r2SCAN meta-GGA gives wurtzite-structure AlN with 8.33% of its cation sites occupied by Lu ((0001) film at +3% biaxial strain, one quasi-random Al44Lu4N48 cell, single domain) (remark: not checked against measurements) a piezoelectric constant e33 of 2.33 C/m², a piezoelectric constant e31 of -0.47 C/m², a piezoelectric constant e15 of -0.09 C/m² and a piezoelectric constant e31,f of a clamped film of -1.46 C/m². DFT-LDA gives polar o-Hf$_{0.5}$Zr$_{0.5}$O$_2$ co-doped on the cation sublattice with Ga (6.25%) and Ta (6.25%) (stress-free, one quasi-random Hf14Zr14Ga2Ta2O64 cell, single domain, axis 1 the long one and 3 along the polarization as counted from fluorite) (remark: not checked against measurements) a piezoelectric constant e33 of -1.71 C/m², a piezoelectric constant e31 of -1.76 C/m², a piezoelectric constant e32 of -1.67 C/m², a piezoelectric constant e15 of -0.25 C/m² and a piezoelectric constant e24 of 0.82 C/m². r2SCAN meta-GGA predicts that polar orthorhombic (Pca21) ZrO2 with uncompensated vacancies on 1.56% of the O sites (stress-free, Zr32O63 cell, single domain, axis 1 the long one and 3 along the polarization as counted from fluorite) (remark: not checked against measurements) has a piezoelectric constant e33 of -1.65 C/m², a piezoelectric constant e31 of -1.82 C/m², a piezoelectric constant e32 of -1.87 C/m², a piezoelectric constant e15 of -0.28 C/m² and a piezoelectric constant e24 of 0.73 C/m². DFT-LDA gives wurtzite-structure Al$_{0.83}$Sc$_{0.17}$N with 4.17% of its cation sites occupied by Lu (stress-free, one quasi-random Al38Sc8Lu2N48 cell, single domain) (remark: not checked against measurements) a piezoelectric constant e33 of 2.17 C/m², a piezoelectric constant e31 of -0.74 C/m², a piezoelectric constant e15 of -0.33 C/m² and a piezoelectric constant e31,f of a clamped film of -1.87 C/m². DFT-LDA gives wurtzite-structure GaN with 8.33% of its cation sites occupied by La ((0001) film at -2% biaxial strain, one quasi-random Ga44La4N48 cell, single domain) (remark: not checked against measurements) a piezoelectric constant e33 of 0.73 C/m², a piezoelectric constant e31 of -0.69 C/m², a piezoelectric constant e15 of -0.52 C/m² and a piezoelectric constant e31,f of a clamped film of -0.93 C/m². DFT-LDA predicts that wurtzite-structure Al$_{0.67}$Sc$_{0.33}$N with 16.7% of its cation sites occupied by Ga ((0001) film at +3% biaxial strain, one quasi-random Al24Sc16Ga8N48 cell, single domain) (remark: not checked against measurements) has a piezoelectric constant e33 of 3.86 C/m², a piezoelectric constant e31 of -0.75 C/m², a piezoelectric constant e15 of -0.11 C/m² and a piezoelectric constant e31,f of a clamped film of -4.38 C/m². DFT-LDA predicts that wurtzite-type Al$_{0.75}$Sc$_{0.25}$N containing 8.33 at.% substitutional arsenic on an anion basis (stress-free, one quasi-random Al36Sc12N44As4 cell, single domain) (remark: not checked against measurements) has a piezoelectric constant e33 of 2.52 C/m², a piezoelectric constant e31 of -0.67 C/m², a piezoelectric constant e15 of -0.25 C/m² and a piezoelectric constant e31,f of a clamped film of -1.93 C/m². DFT (PBEsol) gives polar orthorhombic (Pca21) HfO2 with Si on 6.25% of the cation sites ((111) film at -1% biaxial strain, one quasi-random Hf30Si2O64 cell, single domain, axis 1 the long one and 3 along the polarization as counted from fluorite) (remark: not checked against measurements) a piezoelectric constant e33 of -1.60 C/m², a piezoelectric constant e31 of -1.90 C/m², a piezoelectric constant e32 of -1.29 C/m², a piezoelectric constant e15 of -0.33 C/m² and a piezoelectric constant e24 of 0.94 C/m². HSE06 hybrid DFT predicts that polar o-Hf$_{0.5}$Zr$_{0.5}$O$_2$ co-doped on the cation sublattice with In (12.5%) and Ta (12.5%) (stress-free, one quasi-random Hf12Zr12In4Ta4O64 cell, single domain, axis 1 the long one and 3 along the polarization as counted from fluorite) (remark: not checked against measurements) has a piezoelectric constant e33 of -1.72 C/m², a piezoelectric constant e31 of -3.07 C/m², a piezoelectric constant e32 of -1.79 C/m², a piezoelectric constant e15 of -0.50 C/m² and a piezoelectric constant e24 of 0.48 C/m². r²SCAN+rVV10 gives polar orthorhombic (Pca21) ZrO2 with Ge on 9.38% of the cation sites (stress-free, one quasi-random Zr29Ge3O64 cell, single domain, axis 1 the long one and 3 along the polarization as counted from fluorite) (remark: not checked against measurements; the polar phase is strongly distorted) a piezoelectric constant e33 of -2.27 C/m², a piezoelectric constant e31 of -1.95 C/m², a piezoelectric constant e32 of -2.46 C/m², a piezoelectric constant e15 of -0.43 C/m² and a piezoelectric constant e24 of 1.49 C/m². DFT (PBEsol) gives wurtzite Al0.75Sc0.25N with Y on 16.7% of the cation sites ((0001) film at -2% biaxial strain, one quasi-random Al28Sc12Y8N48 cell, single domain) (remark: not checked against measurements) a piezoelectric constant e33 of 2.12 C/m², a piezoelectric constant e31 of -0.79 C/m², a piezoelectric constant e15 of -0.47 C/m² and a piezoelectric constant e31,f of a clamped film of -2.12 C/m². DFT-LDA predicts that wz-Al$_{0.75}$Sc$_{0.25}$N:Mg,Si with 4.17% Mg and 4.17% Si as percentages of all cation sites (stress-free, one quasi-random Al32Sc12Si2Mg2N48 cell, single domain) (remark: not checked against measurements) has a piezoelectric constant e33 of 2.50 C/m², a piezoelectric constant e31 of -0.78 C/m², a piezoelectric constant e15 of -0.31 C/m² and a piezoelectric constant e31,f of a clamped film of -2.26 C/m². r²SCAN+rVV10 predicts that polar orthorhombic (Pca21) Hf$_{0.5}$Zr$_{0.5}$O$_2$ with Lu on 6.25% of the cation sites and compensating vacancies on 1.56% of the O sites ((111) film at 0% biaxial strain, one quasi-random Hf15Zr15Lu2O63 cell, single domain, axis 1 the long one and 3 along the polarization as counted from fluorite) (remark: not checked against measurements) has a piezoelectric constant e33 of -1.27 C/m², a piezoelectric constant e31 of -1.23 C/m², a piezoelectric constant e32 of -1.48 C/m², a piezoelectric constant e15 of -0.17 C/m² and a piezoelectric constant e24 of 0.67 C/m². r2SCAN meta-GGA predicts that wurtzite Al0.67Sc0.33N with Zn on 18.8% of the cation sites and compensating vacancies on 6.25% of the N sites (stress-free, one quasi-random Al23Sc16Zn9N45 cell, single domain) (remark: not checked against measurements) has a piezoelectric constant e33 of 2.33 C/m², a piezoelectric constant e31 of -0.50 C/m², a piezoelectric constant e15 of -0.16 C/m² and a piezoelectric constant e31,f of a clamped film of -2.11 C/m². r2SCAN meta-GGA predicts that wurtzite GaN with Y on 33.3% of the cation sites ((0001) film at 0% biaxial strain, one quasi-random Ga32Y16N48 cell, single domain) (remark: not checked against measurements) has a piezoelectric constant e33 of 1.81 C/m², a piezoelectric constant e31 of -0.67 C/m², a piezoelectric constant e15 of -0.35 C/m² and a piezoelectric constant e31,f of a clamped film of -1.64 C/m². r2SCAN meta-GGA gives polar orthorhombic (space group No. 29) ZrO$_2$ with Al on 6.25% of cation sites, compensating V_O on 1.56% and uncompensated V_O on 1.56% of O sites (stress-free, one quasi-random Zr30Al2O62 cell, single domain, axis 1 the long one and 3 along the polarization as counted from fluorite) (remark: not checked against measurements) a piezoelectric constant e33 of -1.28 C/m², a piezoelectric constant e31 of -1.63 C/m², a piezoelectric constant e32 of -1.65 C/m², a piezoelectric constant e15 of -0.33 C/m² and a piezoelectric constant e24 of 0.92 C/m². r²SCAN+rVV10 predicts that wurtzite AlN with Mg on 8.33% of the cation sites and Hf on 8.33% of the cation sites ((0001) film at 0% biaxial strain, one quasi-random Al40Mg4Hf4N48 cell, single domain) (remark: not checked against measurements) has a piezoelectric constant e33 of 1.91 C/m², a piezoelectric constant e31 of -0.67 C/m², a piezoelectric constant e15 of -0.31 C/m² and a piezoelectric constant e31,f of a clamped film of -1.40 C/m². DFT-LDA predicts that wurtzite-structure GaN with 6.25% cation-site occupancy by zirconium and 2.08% charge-compensating metal-site vacancies (stress-free, one quasi-random Ga44Zr3N48 cell, single domain) (remark: not checked against measurements) has a piezoelectric constant e33 of 0.97 C/m², a piezoelectric constant e31 of -0.43 C/m², a piezoelectric constant e15 of -0.33 C/m² and a piezoelectric constant e31,f of a clamped film of -0.71 C/m². HSE06 hybrid DFT gives polar orthorhombic (Pca21) Hf0.5Zr0.5O2 with Al on 3.12% of the cation sites, Ga on 3.12% of the cation sites and compensating vacancies on 1.56% of the O sites (stress-free, one quasi-random Hf15Zr15AlGaO63 cell, single domain, axis 1 the long one and 3 along the polarization as counted from fluorite) (remark: not checked against measurements) a piezoelectric constant e33 of -1.18 C/m², a piezoelectric constant e31 of -1.91 C/m², a piezoelectric constant e32 of -1.51 C/m², a piezoelectric constant e15 of -0.32 C/m² and a piezoelectric constant e24 of 0.86 C/m². r²SCAN+rVV10 predicts that ZrO$_2$ in the polar orthorhombic Pca2_1 structure with Y replacing 12.5% and Ge replacing 6.25% of the cations, charge-balanced by vacancies on 3.12% of the O sites (stress-free, one quasi-random Zr26Y4Ge2O62 cell, single domain, axis 1 the long one and 3 along the polarization as counted from fluorite) (remark: not checked against measurements; the polar phase is strongly distorted; functionals disagree widely) has a piezoelectric constant e33 of -0.65 C/m². r2SCAN meta-GGA gives wurtzite AlN with B on 16.7% of the cation sites, with the dopants confined to every second basal plane (stress-free, Al40B8N48 cell, single domain) (remark: not checked against measurements) a piezoelectric constant e33 of 1.50 C/m², a piezoelectric constant e31 of -0.42 C/m², a piezoelectric constant e15 of -0.17 C/m² and a piezoelectric constant e31,f of a clamped film of -0.84 C/m². DFT-LDA predicts that wz-AlN:Ca,Zr with 16.7% Ca and 16.7% Zr as percentages of all cation sites ((0001) film at -1% biaxial strain, one quasi-random Al32Ca8Zr8N48 cell, single domain) (remark: not checked against measurements) has a piezoelectric constant e33 of 1.83 C/m², a piezoelectric constant e31 of -0.85 C/m², a piezoelectric constant e15 of -0.45 C/m² and a piezoelectric constant e31,f of a clamped film of -1.86 C/m². r2SCAN meta-GGA gives polar orthorhombic (Pca21) ZrO$_2$ with Ba on 3.12% of the cation sites and compensating vacancies on 1.56% of the O sites ((001) film at +2% biaxial strain, one quasi-random Zr31BaO63 cell, single domain, axis 1 the long one and 3 along the polarization as counted from fluorite) (remark: not checked against measurements) a piezoelectric constant e33 of -2.13 C/m², a piezoelectric constant e31 of -3.58 C/m², a piezoelectric constant e32 of -2.52 C/m², a piezoelectric constant e15 of -0.71 C/m² and a piezoelectric constant e24 of 0.40 C/m². DFT-LDA gives wurtzite-structure Al$_{0.67}$Sc$_{0.33}$N with 8.33% of its cation sites occupied by Gd (stress-free, one quasi-random Al28Sc16Gd4N48 cell, single domain) (remark: not checked against measurements) a piezoelectric constant e33 of 2.80 C/m², a piezoelectric constant e31 of -0.77 C/m², a piezoelectric constant e15 of -0.31 C/m² and a piezoelectric constant e31,f of a clamped film of -2.86 C/m². DFT (PBEsol) predicts that polar orthorhombic (Pca21) ZrO2 with La on 6.25% of the cation sites and W on 3.12% of the cation sites (stress-free, one quasi-random Zr29La2WO64 cell, single domain, axis 1 the long one and 3 along the polarization as counted from fluorite) (remark: not checked against measurements) has a piezoelectric constant e33 of -1.80 C/m², a piezoelectric constant e31 of -1.97 C/m², a piezoelectric constant e32 of -1.81 C/m², a piezoelectric constant e15 of -0.28 C/m² and a piezoelectric constant e24 of 0.76 C/m². DFT (PBEsol) gives the polar Pca2₁ phase of ZrO$_2$ with 12.5 cat.% Ti (stress-free, one quasi-random Zr28Ti4O64 cell, single domain, axis 1 the long one and 3 along the polarization as counted from fluorite) (remark: not checked against measurements) a piezoelectric constant e33 of -2.51 C/m², a piezoelectric constant e31 of -3.72 C/m², a piezoelectric constant e32 of -2.91 C/m², a piezoelectric constant e15 of -0.55 C/m² and a piezoelectric constant e24 of 0.75 C/m². DFT (PBEsol) predicts that polar orthorhombic (Pca21) HfO$_2$ with Ba on 3.12% of the cation sites and compensating vacancies on 1.56% of the O sites ((111) film at -1% biaxial strain, one quasi-random Hf31BaO63 cell, single domain, axis 1 the long one and 3 along the polarization as counted from fluorite) (remark: not checked against measurements) has a piezoelectric constant e33 of -1.56 C/m², a piezoelectric constant e31 of -1.36 C/m², a piezoelectric constant e32 of -1.62 C/m², a piezoelectric constant e15 of -0.19 C/m² and a piezoelectric constant e24 of 0.61 C/m². r²SCAN+rVV10 gives wurtzite GaN with Zn on 8.33% of the cation sites and Nb on 4.17% of the cation sites (stress-free, one quasi-random Ga42Zn4Nb2N48 cell, single domain) (remark: not checked against measurements) a piezoelectric constant e33 of 0.87 C/m², a piezoelectric constant e31 of -0.42 C/m², a piezoelectric constant e15 of -0.29 C/m² and a piezoelectric constant e31,f of a clamped film of -0.67 C/m². DFT (PBEsol) predicts that wurtzite-structure Zn$_{0.67}$Mg$_{0.33}$O with 2.08% cation-site occupancy by germanium and 2.08% charge-compensating metal-site vacancies (stress-free, one quasi-random Zn30Mg16GeO48 cell, single domain) (remark: not checked against measurements) has a piezoelectric constant e33 of 1.33 C/m², a piezoelectric constant e31 of -0.57 C/m², a piezoelectric constant e15 of -0.44 C/m² and a piezoelectric constant e31,f of a clamped film of -1.32 C/m². DFT-LDA gives polar orthorhombic (Pca21) ZrO$_2$ with Sc on 6.25% of the cation sites and compensating vacancies on 1.56% of the O sites (stress-free, one quasi-random Zr30Sc2O63 cell, single domain, axis 1 the long one and 3 along the polarization as counted from fluorite) (remark: not checked against measurements) a piezoelectric constant e33 of -1.57 C/m², a piezoelectric constant e31 of -0.88 C/m², a piezoelectric constant e32 of -1.57 C/m², a piezoelectric constant e15 of -0.13 C/m² and a piezoelectric constant e24 of 0.78 C/m². DFT-LDA predicts that Pca2₁ ZrO$_2$:N (3.12% anion-site substitution, 1.56% of O sites vacant for charge compensation) ((111) film at -2% biaxial strain, Zr32O61N2 cell, single domain, axis 1 the long one and 3 along the polarization as counted from fluorite) (remark: not checked against measurements) has a piezoelectric constant e33 of -1.84 C/m², a piezoelectric constant e31 of -0.25 C/m², a piezoelectric constant e32 of -1.64 C/m², a piezoelectric constant e15 of 0.02 C/m² and a piezoelectric constant e24 of 0.82 C/m². r²SCAN+rVV10 gives wz-AlN:Ca,Hf with 25% Ca and 25% Hf as percentages of all cation sites (stress-free, one quasi-random Al24Ca12Hf12N48 cell, single domain) (remark: not checked against measurements) a piezoelectric constant e33 of 2.58 C/m², a piezoelectric constant e31 of -0.60 C/m², a piezoelectric constant e15 of -0.29 C/m² and a piezoelectric constant e31,f of a clamped film of -2.49 C/m².